{"formula": "ScGaAl2O6", "sg": "R3, No. 146", "xc": "SevenNet-0 (machine-learned potential)", "lowest zone-center optical phonon frequency (negative if imaginary) [cm-1]": 195.7}